First-principles data

Q: What does DFT (PBEsol) give for a sheet of PtTa2S4Se2?
A: The workfunction is 5.21 eV.

Q: What does r2SCAN meta-GGA give for Mn6Al11Tl (space group Amm2) (middle pair) (remark: not the ground state)?
A: The lattice parameter along the a axis is 7.580 Å, the unit-cell edge length b is 11.32 Å, the unit-cell parameter c is 12.26 Å and the closest separation of the Tl atom pair is 3.744 Å.

Q: What does HSEsol give for Sr3Cd2P4 (space group C2/m)?
A: The computed maximum gap around the Fermi energy is 0.222 eV and the computed HOMO-LUMO energy gap ΔE_HL is 0.222 eV.

Q: What does DFT (PBEsol) give for the (11-20) facet of Hf2PdNi3Al2 (space group P3m1) (10.2 Å film)?
A: The average DOS within approximately ±0.2 eV of the Fermi level is 0.692 states/eV per atom.

Q: What does DFT (PBEsol) give for neutral antisite Rh on the Sb sublattice (4-fold site) in Sr2Rh4GeSb3 (space group P-4m2) (30-atom cell)?
A: The average DOS within approximately ±0.4 eV of the Fermi level is 0.649 states/eV per atom.

Task: estimate the PET-OMat-S (machine-learned potential) result for a W-for-Hf substitution in HfCoGe2 (space group P4/nmm) (1 in 8).
Answer: substitutional energy 2.26 eV

Task: estimate the DD-r2SCANH result for a neutral vacant N site (next to 3 Al and 1 Ga) in GaAl6BN8 (space group F-43m) (32-atom cell) (remark: doubtful: the run may have ended in a false, metastable or unconverged electronic or spin state).
Answer: total spin moment per cell 0.500 Bohr magnetons and largest local spin magnetic moment μ_spin 0.045 Bohr magnetons

Task: estimate the r2SCAN meta-GGA result for a Zr-for-Sr substitution in BaSrMgTaO6 (space group F-43m) (1 in 4).
Answer: average DOS within approximately ±0.4 eV of the Fermi level 0.543 states/eV per atom

Task: estimate the DFT-LDA result for a neutral vacant C site (site 1 of 2) in Zr4AlC3 (space group P63/mmc) (48-atom cell).
Answer: average DOS within approximately ±0.4 eV of the Fermi level 0.328 states/eV per atom

Q: What does GFN1-xTB (tight binding) give for a Sb-for-Ge substitution (site 6 of 9) in Ge9Si7 (space group P3m1) (1 in 27)?
A: The computed maximum gap around the Fermi energy is 0.213 eV and the computed HOMO-LUMO energy gap ΔE_HL is 0.000 eV.

Q: What does r2SCAN meta-GGA give for a 2D form of SnO2 (space group P-3m1) (1 layer)?
A: The ionisation energy is 8.77 eV.
When SnO2 (P42/mnm) is measured, the ionisation energy is 8.6 eV.

Task: estimate the optB88-vdW result for Sc3AlTe6 (space group R-3) (remark: doubtful: it includes the strain energy of another functional's geometry).
Answer: E_mix (ref. Sc2Te3 and Al2Te3, both R-3) 18.44 meV/atom

Q: What does TASK give for a Pt-for-Al substitution (6-fold site) in sillimanite (Al2SiO5) (1 in 8)?
A: The total spin moment per cell is 0.999 Bohr magnetons and the largest local spin magnetic moment μ_spin is 0.700 Bohr magnetons.

Q: What does DFT-LDA give for a 2D form of N2S3Cl2 (space group P21) (2 layers)?
A: The effective mass of electrons is 1.03 m₀.

Q: What does DFT (PBEsol) give for a neutral vacant N site (next to 5 Ti) in TiNbCN (space group P-6m2) (36-atom cell)?
A: The average DOS within approximately ±0.4 eV of the Fermi level is 0.468 states/eV per atom.

Q: What does HSE06 hybrid DFT give for a Br-for-Te substitution (site 2 of 2) in Sc4GeTe3 (space group Cmmm) (1 in 12) (remark: doubtful: it includes the strain energy of another functional's geometry)?
A: The substitutional energy is 0.81 eV.

Task: estimate the HSE06 hybrid DFT result for Y3IrPd2Al3 (space group P-62m).
Answer: average DOS within approximately ±0.2 eV of the Fermi level 0.504 states/eV per atom

Q: What does r2SCAN meta-GGA give for Sc6WSb2 (space group P31m)?
A: The lattice parameter along the a axis is 7.601 Å and the unit-cell parameter c is 4.126 Å.

Task: estimate the r2SCAN+D3(BJ) result for the (11-20) facet of Rb2K2CdP2 (space group R-3m) (8.7 Å film).
Answer: E_vac − E_CBM 2.15 eV

Q: What does r2SCAN meta-GGA give for a W-for-Te substitution in Ba2MgTeO6 (space group Fm-3m) (1 in 4)?
A: The computed maximum gap around the Fermi energy is 3.404 eV and the computed HOMO-LUMO energy gap ΔE_HL is 3.404 eV.

Q: What does HISS give for Te substituting for Br in a sheet of RhBr3 (1 in 24)?
A: The computed maximum gap around the Fermi energy is 2.390 eV, the computed HOMO-LUMO energy gap ΔE_HL is 2.390 eV, the total spin moment per cell is 1 Bohr magnetons and the largest local spin magnetic moment μ_spin is 0.484 Bohr magnetons.

Task: estimate the BLYP result for the (101) facet of BaMg3La2 (space group P4/mmm) (11.4 Å film).
Answer: surface energy γ 0.65 J/m²

Task: estimate the r2SCAN meta-GGA result for a neutral Ca vacancy (site 1 of 3) in Ca5MnSe6 (space group C2/m) (36-atom cell).
Answer: mean radial shift ⟨Δr⟩ of the defect's first neighbours (negative if inward) 0.118 Å and largest displacement of a host atom 0.309 Å

Q: What does r2SCAN meta-GGA give for Fe2PtPdSi2 (space group P4mm)?
A: The lattice parameter along the a axis is 3.543 Å and the unit-cell parameter c is 6.232 Å.